Calculated properties

KNiP3O9 [R3], (10-10) surface by HSE06, with the vacuum from r²SCAN+rVV10 -> electron affinity χ of the lowest-energy surface calculated with HSE06 3.35 eV